Computed values

ScGa2 intermetallic in Imma, No. 74; phonons alone in r2SCAN, at 300 K; r2SCAN electron mean free path at 300 K: 5.7 nm
Rh2Pd2Be3Al in P4/mmm; phonons alone in r2SCAN, at 300 K; r2SCAN electron mean free path at 300 K: 37.5 nm
yttrium cadmium oxide (Y3CdO) in Pm-3m, No. 221; phonons alone in r2SCAN, at 300 K; r2SCAN electron mean free path at 300 K: 10.0 nm
Au5Cd intermetallic in P-62m, No. 189; phonons alone in r2SCAN, at 300 K; r2SCAN electron mean free path at 300 K: 18.1 nm
SrCu2SiAs in I4mm, No. 107; phonons alone in r2SCAN, at 300 K; r2SCAN electron mean free path at 300 K: 11.5 nm
LaGa2Al2 intermetallic in I4/mmm, No. 139; phonons alone in r2SCAN, at 300 K; r2SCAN electron mean free path at 300 K: 6.7 nm
Ba2Tl3Sn intermetallic in P3m1, No. 156; phonons alone in r2SCAN, at 300 K; r2SCAN electron mean free path at 300 K: 2.4 nm
NaAg2 in Fd-3m; phonons alone in r2SCAN, at 300 K; r2SCAN electron mean free path at 300 K: 23.4 nm
YGeH in Cmcm, No. 63; phonons alone in r2SCAN, at 300 K; r2SCAN electron mean free path at 300 K: 10.5 nm
PtBe intermetallic in P4/mmm, No. 123; phonons alone in r2SCAN, at 300 K; r2SCAN electron mean free path at 300 K: 28.0 nm
LiPt2Cu intermetallic in P2/m, No. 10; phonons alone in r2SCAN, at 300 K; r2SCAN electron mean free path at 300 K: 22.3 nm
LiPtBi2 in P-3m1; phonons alone in r2SCAN, at 300 K; r2SCAN electron mean free path at 300 K: 11.4 nm